Computed values

DFT-r2SCAN gives Cu2MnI4 (Fmm2, #42) a mass density of 5.083 g/cc, an average nearest-neighbor distance ⟨d_NN⟩ of 2.631 Å, an a-axis lattice constant of 8.607 Å, a unit-cell parameter b of 8.615 Å, a length of lattice vector c of 12.15 Å and an average Mn-site bond length (4 nearest neighbors) of 2.711 Å.

sX-LDA gives In3BN2Sb2 (Pm, #6) an electronic DOS in a window of about ±0.2 eV centered on the Fermi energy of 0.180 states/eV per atom.

WC predicts that NbRu3O8 (C2/m, #12) (under an applied pressure of 20 GPa) (remark: doubtful: it relaxed to a cell whose proportions differ from the given one's by over 8%) has a calculated bandgap energy of 0.00 eV.

DFT-r2SCAN gives In6AlGaAs8 (Amm2, #38) a m_e* of 0.03 mₑ.

DFT-r2SCAN gives Mn2CoSi3 (Cmmm, #65) (remark: not the ground state) a ΔE_f of -0.21 eV atom⁻¹.

DFT-r2SCAN gives TiPdGe (Pnma, #62) (under an applied pressure of 20 GPa) a longest Ge–X distance (X = first-shell neighbor) of 2.711 Å and a (V − V_0)/V_0 of -9.290 %.

Stillinger-Weber (force field) predicts that CdZn3S3Se (P3m1, #156) has a lowest ω_opt(Γ) (< 0 if imaginary) of 57.81 1/cm.

MN12-SX gives KBaBi (P-62m, #189) a m_e* of 0.16 mₑ.

DFT-HSE06 predicts that RaMnTeO6 (P312, #149) (under an applied pressure of 2 GPa) has a calculated bandgap energy of 3.76 eV.

PBEsol+DMFT predicts that TiW2Al2 (P4/mbm, #127) has a maximum dynamically screened moment of a d shell in the paramagnetic state of 0.064 μB, a highest instantaneous on-site magnetic moment of the d electrons of 1.575 μB and a quasiparticle mass renormalization of 1.062.

PBEsol+D3(BJ) predicts that As2Se3 (P-3m1) has a ΔE_f of -0.14 eV atom⁻¹. Measurements on As2Se3 (phase not stated) find a formation enthalpy of -24.5 kcal/mol (298 K).

DFT-PBEsol gives Pt3Ni4Cu (I4/mmm, #139) a G_H of 91.76 GPa, a Hill-averaged Young's modulus of 243.4 GPa, a second-order elastic constant C11 of 328.0 GPa, a second-order elastic constant C12 of 201.5 GPa, a second-order elastic constant C13 of 194.4 GPa and a second-order elastic constant C33 of 278.4 GPa.